Computed values

formula & space group & system & method & remark & result & expt. \\
\hline
CH₄(ads) on β-Si₃N₄(0001), surface termination 6.0 OH/nm² + 6.0 NH/nm² & - & undissociated, 0.67 molecules/nm² & rev-vdW-DF2//r2SCAN+rVV10 & not checked against measurements; the surface is metastable, as it has a lower form & adsorption energy (negative if bound) -0.12 eV & - \\
H_i in a-Ga-Zn-O (Ga:Zn = 1:5) & - & q = -1, d(H–Zn) = 1.57 Å, 1.67 Å, d_min(H···O) = 2.54 Å & DFT-r2SCAN & a learned potential made the glass; this method's wavenumbers just missed their lab check & highest harmonic wavenumber of H 1892 cm-1; Bader charge of H -0.41 e & - \\
gaseous Al(SH)2 & - & name: bis(sulfanyl)aluminium & B2GP-PLYP-D3(BJ)//ωB97X-D3(BJ) & not checked against measurements & vertical ionization energy 7.96 eV; adiabatic ionization energy 7.12 eV; vertical electron affinity 1.45 eV; adiabatic electron affinity 1.91 eV; anion vertical detachment energy 2.25 eV & - \\
gaseous Ir(C5Me5)(C2H4) & - & name: (ethylene)(pentamethylcyclopentadienyl)iridium & binary-encounter-Bethe (BEB) theory on Hartree-Fock orbitals with an ωB97M-V threshold & not checked against measurements; Hartree-Fock's electronic state may differ from DFT's & electron-impact ionization rate coefficient (Maxwellian electrons, kT = 2 eV) 1.9e-15 m³/s; electron-impact ionization rate coefficient (Maxwellian electrons, kT = 3 eV) 1.1e-14 m³/s; electron-impact ionization rate coefficient (Maxwellian electrons, kT = 5 eV) 5.5e-14 m³/s; electron-impact ionization rate coefficient (Maxwellian electrons, kT = 10 eV) 2.6e-13 m³/s & - \\
the reaction SiF2* → SiF* + F* on Mo(110) precovered with 10.7 O per nm² & - & 1.12 nm² cell & optB88-vdW//rev-vdW-DF2 & the same calculation in rev-vdW-DF2 missed its lab check on clean surfaces' barriers; the layer has a lower arrangement that the search missed; the layer rearranges into a higher form than its reference, and a lower one may exist & reverse activation barrier from the separately adsorbed products 1.09 eV; energy of the transition state less that on the clean surface, both relative to the gas 1.18 eV & - \\
V_O–N complex (2 N in place of 2 O next to the vacancy) near the a-SiO₂/a-InGaZnO₄ interface in model 2 & - & 0.5 Å deep in a-InGaZnO₄, measured from interface 2 & DFT-HSE06 & one site in one model; the defect moves or rebonds away from this site; this method missed its lab check & isotropic N-14 hyperfine coupling of the atom with the most spin (charge state -1) 30.5 MHz & - \\
surface dissociation step AlClI₃* + * → AlI₃* + Cl* on Al/Ir-terminated IrAl(110) & - & - & r2SCAN+rVV10//rev-vdW-DF2 & the same calculation in rev-vdW-DF2 missed its lab check; a bond is so stretched that an adsorbate may be little more than its pieces; the path may rise further; the barrier may be far too high, as the path may not begin at the reactant's lowest pose; only an estimate, as no saddle converged & activation barrier from the adsorbed reactant 1.54 eV & - \\
reactant complex (RC) for the insertion reaction TaF₅ + SiF₂ → Ta(SiF₃)F₄ in the gas phase & - & in the singlet electronic state & ωB97X-D3(BJ) & - & entropy at 298 K and 1 bar relative to the separated reactants -160.7 J/(mol K); Ta-F distance (additional bond between the two reactants) 2.08 Å; Ta-F Mayer bond order (additional bond between the two reactants) 0.47; total Hirshfeld charge on the first reactant's atoms 0.00 e & - \\
Si(110) covered by 1 ML H (one per top Si atom) & - & etch step (*Si)(*SiH)SiF2 + F(g) → (*SiH)SiF3 + *Si• (F• breaking the Si-Si back bond; once the site has reacted with 1 HF), 1.25 nm² surface cell & r2SCAN+rVV10 & not checked against measurements & reaction energy (from the separated reactants to the product) -4.62 eV & - \\
Lu2Ni2Al & Immm & r2SCAN structure, axes a < b < c & LAK + Boltzmann transport with a constant mean free path & not checked against measurements & transverse orbital magnetoresistance Δρ/ρ (averaged over three axes, with field times mean free path at 100 T nm) 1.8 %; transverse orbital magnetoresistance Δρ/ρ (averaged over three axes, with field times mean free path at 1000 T nm) 44 %; longitudinal orbital magnetoresistance Δρ/ρ (averaged over three axes, with field times mean free path at 100 T nm) 0.94 %; longitudinal orbital magnetoresistance Δρ/ρ (averaged over three axes, with field times mean free path at 1000 T nm) 20 % & - \\
3C-SiC & - & Cu_C defect, q = +3, Cu relaxed off-site to a vacancy–interstitial-like geometry, no electron–phonon scattering, defect density 1e20 cm⁻³ & HSE06 (partly with r2SCAN force constants) + T-matrix and Boltzmann transport & the same calculation in r2SCAN missed its lab check on dopants that give free carriers; the defect's scattering is probably a little low; may not be converged in the phonon mesh; from a small supercell, whose images affect the defect strongly & lattice thermal conductivity at 300 K (with only the defect's force-constant change) 214 W/(m K) & - \\
gaseous Hf(NH2)3(NMe2) & - & name: triamido(dimethylamido)hafnium & B2GP-PLYP-D3(BJ)//ωB97X-D3(BJ) & not checked against measurements & vertical ionization energy 8.03 eV; adiabatic ionization energy 7.21 eV & - \\
interstitial H atom in the vicinity of the a-Al₂O₃/a-In₃GaZn₂O₈ interface & - & 2.5 Å into the amorphous In3GaZn2O8 from interface 1, bonded to 1 O at charge +1, bonded to 1 O at charge -1, Fermi level at the VBM of amorphous In3GaZn2O8, against H2 molecules & HISS & one site in one model; not checked against measurements & formation energy (charge +1) -3.91 eV & - \\
water-solvated [Ta(C₂H₃O₂)(OH)₄(H₂O)] complex & - & octahedral, singlet, ligand bound by 1 carboxyl O; ligand, in any protonation state: acetate & ωB97M-V/SMD//B3LYP-D4 with 12 explicit outer waters & - & total intrinsic atomic orbital charge on the outer waters 0.20 e & - \\
gas-phase silylation IrCp(CO)2 + SiH4 → Ir(SiH3)(CO)2 + CpH & - & - & transition-state theory with Eckart tunneling on ωB97M-V//ωB97X-D3(BJ) & not checked against measurements; a lower saddle may exist & log10 of the rate constant in cm³ molecule⁻¹ s⁻¹ (100 °C, high-pressure limit) -30.7; log10 of the rate constant in cm³ molecule⁻¹ s⁻¹ (200 °C, high-pressure limit) -27.0; log10 of the rate constant in cm³ molecule⁻¹ s⁻¹ (300 °C, high-pressure limit) -24.6; log10 of the rate constant in cm³ molecule⁻¹ s⁻¹ (400 °C, high-pressure limit) -22.9 & - \\
O-deficient La-doped monoclinic HfO₂ (P21/c), 6.25% of cations replaced by La, 1.56% of O sites vacant to balance the dopant and 1.56% more vacant and uncompensated & - & no applied stress, one SQS realization with cell contents Hf₃₀La₂O₆₂ & r2SCAN+rVV10 & - & density 9.916 g/cm³; effective polar phonon frequency 331 cm-1 & - \\
clean (100)-oriented TiN surface & - & N atom (bonded to 2 C) of intact adsorbed 1,2,4-triazole, coverage = 0.86/nm2 & r2SCAN ΔSCF on r2SCAN+rVV10 geometries & its lab check passed, but had no case like this & initial-state part of the N 1s shift (relative to the substrate's own line) 1.31 eV & - \\
ZrO₂ (polar orthorhombic, Pca2_1) co-doped with La on 6.25% and Ge on 3.12% of cation sites, with charge-compensating vacancies on 1.56% of the O sublattice & - & zero stress, single Zr₂₉La₂GeO₆₃ SQS, single domain, axis 1 ∥ long axis, axis 3 ∥ P (fluorite reference) & r2SCAN+rVV10 & - & clamped-ion piezoelectric constant e33 0.56 C/m²; internal-strain part of the piezoelectric constant e33 -1.68 C/m²; clamped-ion elastic constant C33 420 GPa & - \\
HfSiO4 & I41/amd & Zn on Hf's site, in its lowest form at each charge & DFT-HSE06 & not checked against measurements & lowest principal value of the elastic dipole (positive if it expands the crystal) (charge 0) -1.6 eV; middle principal value of the elastic dipole (positive if it expands the crystal) (charge 0) 6.5 eV; highest principal value of the elastic dipole (positive if it expands the crystal) (charge 0) 11.9 eV & - \\
ZrSi₂ & Cmcm & (130) slab, outer planes as cut: Zr/Si/Si/Zr at depths of 0.0/0.1/1.0/1.1 Å, axes: 3.7 × 14.8 × 3.7 Å & RPBE//rev-vdW-DF2 & not checked against measurements & work function 3.2 eV & ZrSi2 (Cmcm): work function = 3.9 eV \\
gas-phase reaction Re(CO)5 → Re(CO)4 + CO & - & - & a collision-limit estimate on CCSD(T)//PBE0-D3(BJ) & not checked against measurements; the program warned about an electronic state & log10 of an upper bound on the high-pressure rate constant in s⁻¹ (200 °C) -4.6; log10 of an upper bound on the high-pressure rate constant in s⁻¹ (300 °C) -0.6; log10 of an upper bound on the high-pressure rate constant in s⁻¹ (400 °C) 2.2 & - \\
gaseous SbH2(SiMe3) & - & name: dihydrido(trimethylsilyl)antimony & ωB97X-D3(BJ) & - & zero-point energy 3.425 eV & - \\
hexafluorobutadiene adsorbed on Si0.5Ge0.5(100)-(2×1), with one H on each dimer atom & - & coverage 0.82 per nm², intact & HSE06-D3//r2SCAN+rVV10 & not checked against measurements; one random arrangement of the alloy; at best metastable, as a reacted form is lower in r2SCAN+rVV10 & adsorption energy (negative if bound) -0.32 eV & - \\
gaseous C2F5CH=CH2 & - & name: 3,3,4,4,4-pentafluoro-1-butene & binary-encounter-Bethe (BEB) theory on Hartree-Fock orbitals with an ωB97M-V threshold & not checked against measurements & total electron-impact ionization cross section at 12 eV 0.0781 Å²; total electron-impact ionization cross section at 15 eV 0.413 Å²; total electron-impact ionization cross section at 20 eV 1.44 Å²; total electron-impact ionization cross section at 30 eV 4.72 Å²; total electron-impact ionization cross section at 50 eV 8.72 Å²; total electron-impact ionization cross section at 70 eV 10.4 Å² & - \\